- aqueous Si-O scission with HF2⁻ as the etching species (Si(OH)3-OSi(OH)3 cluster for SiO2), with 6 extra explicit water molecules and 1 M etchant, via an associative route: LC-ωPBE-D3(BJ)/SMD//B3LYP-D4 (remark: this method missed its lab check) overall free-energy barrier ΔG‡ (25 °C, largest climb from the reactants or any earlier minimum) 48.4 kJ/mol, log10 of the Eyring rate constant per bond (s⁻¹) at 25 °C and 1 M etchant 4.3
- neutral hydrolysis of the Ge–H bond of SiGe in aqueous media (cluster model: Ge(SiH3)F2–H), microsolvated by 3 additional waters, in pure water, associative channel: PBE0-D3(BJ)/SMD//B3LYP-D4 (remark: this method missed its lab check; ωB97M-V's barriers for Ge and SiGe are far above those from measured etch rates) overall free-energy barrier ΔG‡ (25 °C, largest climb from the reactants or any earlier minimum) 106.7 kJ/mol, common logarithm of the transition-state theory (TST) rate per bond per second in pure water at 25 °C -5.9
- the aqueous cleavage of the Ge-Si bond of GeH-Si at a corner of a ten-atom cage cut from silicon and capped with H, as on a (111) face, with Si elsewhere (a cluster model of SiGe) by F⁻, 3 further explicit waters, etchant at 1 mol/L, an alternative to the lowest path found, direct path with no adduct: r2SCAN-D4/SMD//B3LYP-D4 (remark: this method missed its lab check; rough, as a constrained structure stands in for a saddle; ωB97M-V's barriers for Ge and SiGe are far above those from measured etch rates) overall free-energy barrier ΔG‡ (25 °C, largest climb from the reactants or any earlier minimum) 170.1 kJ/mol
- aqueous cleavage of the Si-O bond of SiF3-OAs(OH)2 (a cluster model of arsenic-doped oxide) by HF with H3O⁺, with 3 extra waters treated explicitly, 1 mol L⁻¹ preassembled etchant, via an associative path other than the lowest path identified: ωB97M-V/SMD//B3LYP-D4 (remark: this method missed its lab check) overall free-energy barrier ΔG‡ (25 °C, largest climb from the reactants or any earlier minimum) 33.1 kJ/mol
- Ge-Ge bond cleavage in GeHF2-GeH3 (a cluster model of germanium) by HF2⁻ in aqueous solution, with 3 extra explicit water molecules and 1 M etchant, via an associative route: ωB97M-V/SMD//B3LYP-D4 (remark: this method missed its lab check; B3LYP-D4 and ωB97M-V disagree, so the saddle may be misplaced; ωB97M-V's barriers for Ge and SiGe are far above those from measured etch rates) overall free-energy barrier ΔG‡ (25 °C, largest climb from the reactants or any earlier minimum) 133.7 kJ/mol, log10 of the Eyring rate constant per bond (s⁻¹) at 25 °C and 1 M etchant -10.6, decimal logarithm of the second-order Eyring rate coefficient per bond in dm³ mol⁻¹ s⁻¹ at 25 °C and infinite dilution -10.6
- Si–N bond cleavage in the silicon oxynitride cluster model Si(OSiH3)2(NH2)-NHSiH3 by F⁻ in aqueous solution, with 3 extra explicit water molecules and 1 M etchant, via an associative route: ωB97M-V/SMD//B3LYP-D4 (remark: this method missed its lab check; ωB97M-V's Si-N barriers are far below those from measured etch rates) overall free-energy barrier ΔG‡ (25 °C, largest climb from the reactants or any earlier minimum) 82.2 kJ/mol, log10 of the Eyring rate constant per bond (s⁻¹) at 25 °C and 1 M etchant -1.6, decimal logarithm of the second-order Eyring rate coefficient per bond in dm³ mol⁻¹ s⁻¹ at 25 °C and infinite dilution -1.6
- aqueous cleavage of the Si-F bond of Si(OH)3-F by water (helped by F⁻), with 3 extra explicit water molecules and 1 M etchant, via an associative route: LC-ωPBE-D3(BJ)/SMD//B3LYP-D4 (remark: this method missed its lab check) overall free-energy barrier ΔG‡ (25 °C, largest climb from the reactants or any earlier minimum) 56.8 kJ/mol, log10 of the Eyring rate constant per bond (s⁻¹) at 25 °C and 1 M etchant 2.8
- hydrolytic Si–N bond scission by H3O⁺ in aqueous acid for silicon oxynitride modeled as the Si(OSiH3)2(OH)-NHSiH3 cluster, with 3 extra explicit water molecules and 1 M etchant, via an associative route: ωB97M-V/SMD//B3LYP-D4 (remark: this method missed its lab check; ωB97M-V's Si-N barriers are far below those from measured etch rates) overall free-energy barrier ΔG‡ (25 °C, largest climb from the reactants or any earlier minimum) 47.6 kJ/mol, log10 of the Eyring rate constant per bond (s⁻¹) at 25 °C and 1 M etchant 4.5, decimal logarithm of the second-order Eyring rate coefficient per bond in dm³ mol⁻¹ s⁻¹ at 25 °C and infinite dilution 4.5
- Si-Si scission by HF(aq) (Si model cluster: SiH2(OH)-SiH3), 1 M etchant, 3 more waters treated explicitly, associative channel, distinct from the lowest-lying path found: DLPNO-CCSD(T)/CBS//B3LYP-D4 plus ωB97M-V/SMD solvation (remark: this method missed its lab check) overall free-energy barrier ΔG‡ (25 °C, largest climb from the reactants or any earlier minimum) 93.8 kJ/mol
- oxidation of the Ge–Si bond in SiGe (modeled as a GeH2(SiH3)-SiH3 cluster) by H2O2 together with F⁻ in aqueous solution, 3 more explicit waters, c(etchant) = 1 mol/L, etchant preassembled, oxidation in multiple steps: LC-ωPBE-D3(BJ)/SMD//B3LYP-D4 (remark: this method missed its lab check; ωB97M-V's barriers for Ge and SiGe are far above those from measured etch rates) overall free-energy barrier ΔG‡ (25 °C, largest climb from the reactants or any earlier minimum) 136.4 kJ/mol, log10(k_Eyring/s⁻¹) per bond at 25 °C with 1 mol/L pre-associated etchant -11.1
- the aqueous cleavage of the Si-N bond of Si(NHSiH3)3-NH2 (a cluster model of silicon nitride) by HF, 3 further explicit waters, etchant at 1 mol/L, associative path: LC-ωPBE-D3(BJ)/SMD//B3LYP-D4 (remark: this method missed its lab check; ωB97M-V's Si-N barriers are far below those from measured etch rates) overall free-energy barrier ΔG‡ (25 °C, largest climb from the reactants or any earlier minimum) 25.9 kJ/mol, log10 of the Eyring rate constant per bond (s⁻¹) at 25 °C and 1 M etchant 8.2
- the aqueous cleavage of the Si-N bond of Si(NH2)3-NHSi(NH2)3 (a cluster model of silicon nitride) by acid hydrolysis with H3O⁺, 3 further explicit waters, etchant at 1 mol/L, a second alternative to the lowest path found, associative path: ωB97M-V/SMD//B3LYP-D4 (remark: this method missed its lab check; ωB97M-V's Si-N barriers are far below those from measured etch rates) overall free-energy barrier ΔG‡ (25 °C, largest climb from the reactants or any earlier minimum) 71.7 kJ/mol
- aqueous oxidation of the Si-Si bond of SiF2-Si on an edge of a ten-atom cage cut from silicon and capped with H, as on a (100) face (a cluster model of silicon) by peracetic acid, stepwise oxidation mechanism, 3 additional explicit waters, etchant concentration 1 mol/L: ωB97M-V/SMD//B3LYP-D4 (remark: this method missed its lab check) overall free-energy barrier ΔG‡ (25 °C, largest climb from the reactants or any earlier minimum) 50.5 kJ/mol, log10 of the Eyring rate constant per bond (s⁻¹) at 25 °C and 1 M etchant 4.0, decimal logarithm of the second-order Eyring rate coefficient per bond in dm³ mol⁻¹ s⁻¹ at 25 °C and infinite dilution 4.0
- the aqueous cleavage of the Si-N bond of Si(NH2)3-NHSiH3 (a cluster model of silicon nitride) by H2F3⁻, 3 further explicit waters, etchant at 1 mol/L, an alternative to the lowest path found, associative path: PBE0-D3(BJ)/SMD//B3LYP-D4 (remark: this method missed its lab check; ωB97M-V's Si-N barriers are far below those from measured etch rates) overall free-energy barrier ΔG‡ (25 °C, largest climb from the reactants or any earlier minimum) 52.2 kJ/mol
- H3PO4-assisted Si(NH2)3-NHSi(OH)3 + H2O reaction (aqueous Si–N cleavage, silicon nitride cluster model), 1 M etchant, 3 more waters treated explicitly, associative channel, distinct from the lowest-lying path found: ωB97M-V/SMD//B3LYP-D4 (remark: this method missed its lab check; ωB97M-V's Si-N barriers are far below those from measured etch rates) overall free-energy barrier ΔG‡ (25 °C, largest climb from the reactants or any earlier minimum) 50.6 kJ/mol
- the aqueous cleavage of the Si-N bond of Si(NH2)2F-NHSiH3 (a cluster model of silicon nitride) by acid hydrolysis with H3O⁺, 6 further explicit waters, etchant at 1 mol/L, associative path: ωB97M-V/C-PCM//B3LYP-D4 (remark: this method missed its lab check; probably overstates the barrier, as another protonated group would leave first; ωB97M-V's Si-N barriers are far below those from measured etch rates) overall free-energy barrier ΔG‡ (25 °C, largest climb from the reactants or any earlier minimum) 45.7 kJ/mol, log10 of the Eyring rate constant per bond (s⁻¹) at 25 °C and 1 M etchant 4.8